First-principles data

At the DFT-HSE06 level, the (010) surface plane of Ir7Rh3 in #12 (3.8 Å thick film) shows an electron work function of 5.66 eV.
At the DFT (LDA) level, the (100) surface plane of CdHg2SeTe2 in #36 (6.7 Å thick film) shows a calculated band gap of 1.34 eV.
At the DFT-r2SCAN level, a neutral Al vacancy in InGaAlAs3 in P3m1 (24-atom cell) shows an average outward displacement of the defect's nearest neighbors of -0.110 Å and a maximum host-atom displacement Δr_max of 0.209 Å.
At the DFT-PBEsol level, PdNi5Te8 in #216 shows a mean atomic volume of 21.6 Å³/atom.